## a-(ZrO2)0.612(Nb2O5)0.25(HfO2)0.137
r²SCAN results
remark: a learned potential made the glass
zero-frequency dielectric constant: 20.852

## a-(TiO2)0.675(Nb2O5)0.232(Ta2O5)0.093
r2SCAN+rVV10 results
remark: a learned potential made the glass
ρ: 4.762 g cm⁻³
E-modulus: 99.735 GPa
average cation CN: 5.612
avg. bond length: 1.948 Å
formation energy E_f: -3.082 eV per atom